Computed values

K2TaNbO6 (potassium tantalum niobium oxide) in Imm2
functional: r2SCAN meta-GGA
mean electronic dielectric constant ε∞: 4.932
directionally averaged long-wavelength refractive index: 2.221
measured: KTa0.5Nb0.5O3 (alloy): refractive index 2.275 (film, at 488 nm)

Ba3Cd3SbAs2H3 in R3
functional: GGA-PBEsol
lowest optical phonon frequency at Γ (imaginary shown as negative): 58.60 1/cm

Na2LiInBr6 (sodium lithium indium bromide) in R3
functional: r2SCAN+D3(BJ)-ATM
formation energy from the elements: -1.64 eV per atom

intermetallic MgHfCu2Ga2 in P-3m1
functional: GGA-PBEsol
room-temperature resistivity: 12.9 μΩ cm

intermetallic TiZr3Ga2 in Fmm2, on the lattice of HfZr3Ga2
functional: GGA-PBEsol
electronic DOS in a window of about ±0.2 eV centered on the Fermi energy: 1.081 states/eV per atom
unscreened plasma energy averaged over polarisation directions: 3.487 eV
ρ × λ (directional average): 13.28 10⁻¹⁶ Ω m²

BeZnGe2As4 in I-4
functional: vdW-DF3-opt2
conduction-band effective mass: 0.20 m₀

intermetallic V2MnIr2Ru in I4mm
functional: GGA-PBEsol
remark: doubtful: the cell and its end members may not have kept one structure
mixing enthalpy with respect to P4/mmm V2MnRu3 and P4/mmm V2MnIr3: -4.276 meV atom⁻¹

Ag2CuGeS4 in I-4, on the lattice of Ag2CuSiS4
functional: r2SCAN meta-GGA
room-temperature resistivity: 100.6 μΩ cm